DFT results

## Hf3Cu2Ge3 (space group Cmcm), (130) surface
r2SCAN results
adsorption energy of whole H2O in r2SCAN: -1.00 eV

## (10-10)-oriented BiSc2Se surface (space group P-6m2)
RPBE results
adsorption energy of H by RPBE: -0.74 eV

## realgar (arsenic(II) sulfide), sulfur-site nitrogen
the study of a defect (r²SCAN+rVV10, along one configuration coordinate) results
width of the defect's emission band at half its height, at 300 K: 0.22 eV
defect's Huang-Rhys factor: 4.5

## IrN16Nb15 (space group Fmm2)
r2SCAN results
volume: 10.7 Å³/atom

## ordered Cd0.875Zn0.125Te (space group F-43m), cadmium-site lithium
a hydrogen-like model (on r²SCAN+rVV10's band mass) results
remark: a hydrogen-like estimate
defect's acceptor level, above the valence-band top: 0.08 eV
defect's deepest level, from the nearer band edge: 0.08 eV

## PdSe (palladium monoselenide) (space group P42/m), (110) surface
r²SCAN+rVV10 results
work function: 5.51 eV

## tetragonal tungsten silicide (space group I4/mmm)
r2SCAN results
lowest plasma frequency of any direction: 2.62 eV
highest plasma frequency of any direction: 2.95 eV
plasma frequency along a: 2.62 eV
plasma frequency along b: 2.62 eV
plasma frequency along c: 2.95 eV
root-mean-square Fermi velocity: 7.77 10⁵ m/s

## GdHg2 (space group P6/mmm)
r2SCAN results
density: 12.81 g/cm³
energy above competing phases: -34 meV/atom
cohesive energy: 2.14 eV/atom
states at Fermi level: 0.55 per eV per atom

## Cu3GePt4 (space group I4/mmm)
r2SCAN results
bulk modulus: 213 GPa

## Ga2Hf5N3 (space group R-3m)
r2SCAN results
surface energy of the lowest termination of the easiest face: 1.69 J/m²
work function of the lowest termination of the easiest face: 3.43 eV

## CuPd7 (space group Fm-3m)
r2SCAN results
volume: 14.6 Å³/atom

## Cu15La16Sb32Zn (space group I-42m)
r2SCAN results
energy of formation: -0.84 eV/atom

## Ga20O48Sc11Tc (space group F222)
r²SCAN0 results
remark: the magnetic order is undecided
net moment: 0.05 μB/atom

## AsCrTi (space group P-62m)
r2SCAN results
elongation of the equilibrium shape: 1
flatness of the equilibrium shape: 1.078
mean surface energy of the equilibrium shape: 1.42 J/m²
formation energy of a 5 nm particle: -0.456 eV per atom
sphericity of the equilibrium shape: 0.94

## Pt6CuGa (space group Fm-3m), neutral Pt vacancy
r²SCAN with the RPA's correction results
energy of a vacancy of Pt with the RPA's correction: 1.58 eV

## BaMgO2 (space group P3121)
r²SCAN for the defects, against the other code's G0W0 band edges results
p-type doping limit above G0W0's valence-band top: 1.07 eV
n-type doping limit below G0W0's conduction-band bottom: -0.01 eV